DFT results

Formula & Space group & Theory & Result \\
\hline
rhombohedral BaAl2O(BO3)2 & R32, no. 155 & r2SCAN & O 2p orbital occupancy per atom 5.1; occupied O 2p band center relative to the valence band maximum -2.55 eV \\
anti-ThCr2Si2-type Ho2BiO2 & - & r2SCAN & Ho 5d orbital occupancy per atom 1.4; holmium 5d band centre (filled states only, Fermi level at zero) -4.69 eV; Bi 6s orbital occupancy per atom 1.8; bismuth 6s band centre (filled states only, Fermi level at zero) -10.72 eV; Bi 6p orbital occupancy per atom 3.7; bismuth 6p band centre (filled states only, Fermi level at zero) -2.10 eV \\
tetragonal Mg2Ni5AlB2 & P4/mbm, no. 127 & r2SCAN & Ni 3d orbital occupancy per atom 8.9; nickel 3d band centre (filled states only, Fermi level at zero) -2.50 eV; Al 3p orbital occupancy per atom 2.7; aluminum 3p band centre (filled states only, Fermi level at zero) -3.80 eV; B 2p orbital occupancy per atom 2.9; boron 2p band centre (filled states only, Fermi level at zero) -4.63 eV \\
orthorhombic Cu(SO2)2(PF6)2 & Fdd2, no. 43 & r2SCAN & Cu 3d orbital occupancy per atom 9.1; occupied Cu 3d band center relative to the valence band maximum -1.73 eV; P 3p orbital occupancy per atom 0.8; occupied P 3p band center relative to the valence band maximum -6.73 eV; S 3p orbital occupancy per atom 2.2; occupied S 3p band center relative to the valence band maximum -5.16 eV \\
monoclinic Zr2Nb4Au3C3 & C2/c, no. 15 & r2SCAN & Zr 4d orbital occupancy per atom 2.8; zirconium 4d band centre (filled states only, Fermi level at zero) -2.83 eV; Nb 4d orbital occupancy per atom 4.1; niobium 4d band centre (filled states only, Fermi level at zero) -3.08 eV; Au 5d orbital occupancy per atom 9.5; gold 5d band centre (filled states only, Fermi level at zero) -4.84 eV \\
hexagonal La7Pt3 & P63mc, no. 186 & r2SCAN & La 5d orbital occupancy per atom 2.2; lanthanum 5d band centre (filled states only, Fermi level at zero) -1.62 eV; La 4f orbital occupancy per atom 0.1; lanthanum 4f band centre (filled states only, Fermi level at zero) -1.90 eV; Pt 5d orbital occupancy per atom 8.8; platinum 5d band centre (filled states only, Fermi level at zero) -3.64 eV \\
tetragonal Ba2Pd4CuSb3 & P-4m2, no. 115 & r2SCAN & Ba 5p orbital occupancy per atom 6.0; barium 5p band centre (filled states only, Fermi level at zero) -13.32 eV; Pd 4d orbital occupancy per atom 9.4; palladium 4d band centre (filled states only, Fermi level at zero) -3.03 eV; Cu 3d orbital occupancy per atom 9.8; copper 3d band centre (filled states only, Fermi level at zero) -2.10 eV \\
hexagonal Sc2NbZn6 & P6/mmm, no. 191 & r2SCAN & Sc 3d orbital occupancy per atom 2.2; scandium 3d band centre (filled states only, Fermi level at zero) -1.78 eV; Nb 4d orbital occupancy per atom 4.9; niobium 4d band centre (filled states only, Fermi level at zero) -1.74 eV; Zn 3d orbital occupancy per atom 9.9; zinc 3d band centre (filled states only, Fermi level at zero) -7.36 eV \\